crystal & system & functional & remark & result \\
\hline
CH3OH(ads) → CH2OH(ads) + H(ads) on Ti5Si3(0001) with mixed Si/Ti termination & - & r2SCAN+rVV10//rev-vdW-DF2 & the same calculation in rev-vdW-DF2 missed its lab check; run without spin, with rev-vdW-DF2's change with spin added; the program warned about an electronic state & activation barrier from the adsorbed reactant 0.71 eV; energy of the transition state relative to the gas-phase reactant -0.48 eV \\
the reaction MoHCp2* → MoH(Cp)* + (Cp)* on Si-terminated Mo5Si3(110) & - & rev-vdW-DF2 & this method missed its lab check; the barrier may be far too high, as the path may not begin at the reactant's lowest pose & activation barrier from the adsorbed reactant 0.49 eV \\
the reaction Al(Me-amd)Cl* → AlCl* + Me-amd* on Al/Ru-terminated RuAl(110) & Me-amd: N,N'-dimethylacetamidinate & RPBE//rev-vdW-DF2 & - & activation barrier from the adsorbed reactant 0.51 eV \\
CH3OH* → CH3O* + H* on Ru(0001) precovered with 5.9 CH3/nm² & 1.02 nm² cell & RPBE//rev-vdW-DF2 & the reactant is unbound in this method, so this means little & activation barrier from the adsorbed reactant 0.55 eV \\
reaction Al(CH3)2Cl* → Al(CH3)Cl* + CH3* on Al/Sc-terminated Al3Sc(111) precovered with 2.5 (MeCp) per nm² & 2.03 nm² cell & rev-vdW-DF2 & this method missed its lab check on clean surfaces' barriers; the surface itself rearranges; the layer rearranges into a higher form than its reference, and a lower one may exist; may include a further rebuilding of the surface & activation barrier from the adsorbed reactant 0.59 eV \\
C2H5* → CH3* + CH2* on Al-terminated NiAl(100) & - & RPBE//rev-vdW-DF2 & - & activation barrier from the adsorbed reactant 1.86 eV \\
splitting of an adsorbed H2 molecule into 2 H adatoms on I-precovered Mo(321), I coverage 6.3 nm⁻² & 1.11 nm² cell & rev-vdW-DF2 & this method missed its lab check on clean surfaces' barriers; an adsorbed state may be short-lived; getting through the layer probably has a higher barrier; the saddle is mainly another motion than the bond's breaking & activation barrier from the adsorbed reactant 0.05 eV \\
MoO2Cl2* → MoO2Cl* + Cl* step on Si-terminated Mo3Si(110) at a CH3 precoverage of 7.4 nm⁻² & 1.35 nm² cell & optB88-vdW//rev-vdW-DF2 & the same calculation in rev-vdW-DF2 missed its lab check on clean surfaces' barriers; the surface itself rearranges; the layer rearranges into a higher form than its reference, and a lower one may exist; the layer has a lower arrangement that the search missed; the saddle has no imaginary mode on a rigid slab & activation barrier from the adsorbed reactant 0.75 eV \\
the reaction Pt(CH2CHCH2)2* → Pt(CH2CHCH2)(CH2CHCH)* + H* on Si-terminated PtSi(011) (axes b < a < c) precovered with 3.8 N(CH3)2 per nm² & 1.58 nm² cell & RPBE//rev-vdW-DF2 & the reactant is unbound in this method, so this means little & activation barrier from the adsorbed reactant 1.57 eV \\
*RhCl(PF3)2 → *Rh(PF3)2 + *Cl on Rh(111) predosed with zinc to 15.9 atoms nm⁻² & 1.57 nm² cell & RPBE//rev-vdW-DF2 & it may split as it lands & activation barrier from the adsorbed reactant 0.06 eV \\
reaction AlH* → Al* + H* on Al/Cu-terminated η2-CuAl(001) (axes b < c < a) & - & optB88-vdW//rev-vdW-DF2 & the same calculation in rev-vdW-DF2 missed its lab check & activation barrier from the adsorbed reactant 0.53 eV \\
elementary step SiHCl3* → SiHCl2* + Cl* on CoSi(100) (Co/Si termination, CH2CHCH2 precoverage 3.4 nm⁻²) & 1.17 nm² cell & r2SCAN+rVV10//rev-vdW-DF2 & the same calculation in rev-vdW-DF2 missed its lab check on clean surfaces' barriers; the layer rearranges into a higher form than its reference, and a lower one may exist; the barrier may be too high, as the path starts above the reactants' lowest state; the barrier may be too low, as DFT didn't follow the whole path; the slab's lower magnetic state isn't used & activation barrier from the adsorbed reactant 0.77 eV; reverse activation barrier from the separately adsorbed products 1.23 eV \\
reaction Zr(cyclo[CCHCHCHCH])Cl3* → ZrCl3* + cyclo[CCHCHCHCH]* on Al-terminated D023-ZrAl3(110) & - & rev-vdW-DF2 & this method missed its lab check & activation barrier from the adsorbed reactant 1.48 eV \\
the reaction CF3CCHC(CF3)O* → CF3CCHC(CF2)O* + F* on Al/Cu-terminated θ-CuAl2(101) & - & r2SCAN+rVV10//rev-vdW-DF2 & the same calculation in rev-vdW-DF2 missed its lab check & activation barrier from the adsorbed reactant 0.16 eV \\
the reaction CH3N(C)CH2CH(CH3)O* → CH3N(C)CH2C(CH3)O* + H* on Ni(111) & - & rev-vdW-DF2 & this method missed its lab check & activation barrier from the adsorbed reactant 1.06 eV \\
reaction Ir(MeCp)(chd)* → Ir(MeCp)* + chd* on Ir(111) precovered with 3.7 NH per nm² & 1.61 nm² cell, chd: 1,3-cyclohexadiene & rev-vdW-DF2 & this method missed its lab check on clean surfaces' barriers; the layer has a lower arrangement that the search missed; the search may have missed a lower arrangement of the layer; the path may rise further; only an estimate, as no saddle converged & activation barrier from the adsorbed reactant 1.02 eV; energy of the transition state relative to the gas-phase reactant 0.08 eV \\